{"formula": "hexagonal TiB2(10-12)/tetragonal AgGaTe2(110)", "xc": "r²SCAN+rVV10", "minimum atom–atom distance between film and substrate [Å]": 2.08, "interface dipole barrier [eV]": -1.09}
{"formula": "trigonal SnS2(0001)/orthorhombic SrSi6N8(110)", "xc": "r²SCAN+rVV10", "minimum atom–atom distance between film and substrate [Å]": 2.16}
{"formula": "Im-3m Ta(110) on Ia-3 Sc2O3(110)", "xc": "r²SCAN+rVV10", "minimum atom–atom distance between film and substrate [Å]": 2.02, "interface dipole barrier [eV]": 2.84}
{"formula": "orthorhombic ZrSi2(001)/cubic Y2O3(110)", "xc": "r²SCAN+rVV10", "minimum atom–atom distance between film and substrate [Å]": 1.78, "interface dipole barrier [eV]": 2.58}
{"formula": "cubic Ag(100)/tetragonal Sr2TiO4(001)", "xc": "r²SCAN+rVV10", "minimum atom–atom distance between film and substrate [Å]": 2.58, "interface dipole barrier [eV]": 1.88}
{"formula": "cubic Co2MnGa(100)/tetragonal LaSF(001)", "xc": "r²SCAN+rVV10", "minimum atom–atom distance between film and substrate [Å]": 2.30, "interface dipole barrier [eV]": -0.202}
{"formula": "Pmmn Cu3Al(021) on P4/nmm BaHfN2(001)", "xc": "r²SCAN+rVV10", "minimum atom–atom distance between film and substrate [Å]": 1.93, "interface dipole barrier [eV]": 3.86}
{"formula": "hexagonal LiPd(10-10)/cubic MgAl2O4(110)", "xc": "r²SCAN+rVV10", "minimum atom–atom distance between film and substrate [Å]": 1.94, "interface dipole barrier [eV]": 1.15}
{"formula": "tetragonal TiAl(001)/orthorhombic Cd2GeAs4(001), fit 2", "xc": "r²SCAN+rVV10", "minimum atom–atom distance between film and substrate [Å]": 2.59, "interface dipole barrier [eV]": -0.0625}
{"formula": "orthorhombic Co2Si(001)/orthorhombic ZnCl2(110)", "xc": "r²SCAN+rVV10", "minimum atom–atom distance between film and substrate [Å]": 2.21, "interface dipole barrier [eV]": -1.04}
{"formula": "cubic SrTl(100)/monoclinic Sc2Si2O7(110)", "xc": "r²SCAN+rVV10", "minimum atom–atom distance between film and substrate [Å]": 2.48, "interface dipole barrier [eV]": -0.275}
{"formula": "hexagonal Zr(0001)/cubic MgAl2O4(111)", "xc": "r²SCAN+rVV10", "minimum atom–atom distance between film and substrate [Å]": 2.17, "interface dipole barrier [eV]": 4.03}